Calculations on WCrSi4 [F222] with SevenNet-l3i5 (machine-learned potential) (remark: doubtful: the cell and its end members may not have kept one structure) yield an enthalpy of mixing ΔH_mix from the Fddd end members CrSi2 and WSi2 of 42.58 meV atom⁻¹.